Computed values

We ran HSE06 hybrid DFT on the (100) face of tetragonal TaMnPt₂ (I4/mmm) (thickness t = 5.8 Å) and found that its net moment is 0.82 μB per atom.
We ran GGA-PBEsol on the (100) surface of Fe5Rh (C2/m) (12.9 Å film) and found that its net moment is 2.34 μB per atom.
When the (11-20) surface of Ni7Cu2 (P-31m) (4.3 Å film) is calculated with GGA-PBEsol, the net moment is 0.50 μB per atom.
When tetragonal PrCu₉Cd₂ (P4/mbm) is calculated with GGA-PBEsol, the net moment is 0.19 μB per atom.
We ran r²SCAN+rVV10 on CoPt3Ni2 (C2/m) and found that its net moment is 0.81 μB per atom.
When the (100) face of tetragonal Mn₂Hg₅ (P4/mbm) (thickness t = 9.7 Å) is calculated with r2SCAN meta-GGA, the net moment is 1.19 μB per atom.
We ran r2SCAN meta-GGA on orthorhombic Co₃B (Pnma) and found that its net moment is 1.06 μB per atom. When it is measured, the saturation moment per atom is 0.84 μB (printed per 3d atom).
When the (0001) face of rhombohedral TaNb₂Co₉ (R-3m) (thickness t = 12.3 Å) is calculated with HSE06 hybrid DFT, the net moment is 0.71 μB per atom.
We ran HSE06 hybrid DFT on CuMnNiGeO6 (R3) (remark: not the ground state) and found that its net moment is 0.60 μB per atom.
When the (001) face of cubic Mn₄CuS₈ (F-43m) (thickness t = 4.6 Å) is calculated with HSEsol (remark: not the ground state), the net moment is 1.00 μB per atom.
When the (110) surface of Fe3Co2Pd (P4/mmm) (5.8 Å film) is calculated with r2SCAN meta-GGA, the net moment is 2.19 μB per atom.
When the (0001) face of hexagonal CrAl₃ (P6₃/mmc) (thickness t = 9.1 Å) is calculated with PBEsol+SOC, the net moment is 0.44 μB per atom.